Simulation summary

Task: estimate the PET-OMAD-S+D3(BJ) (machine-learned potential) result for NaLuSO (space group Fdd2) (remark: doubtful: the cell's symmetry or starting geometry may have kept it from a lower structure).
Answer: energy relative to the composition-weighted average of NaLuO2 and NaLuS2 in their I41/amd forms 78.74 meV per atom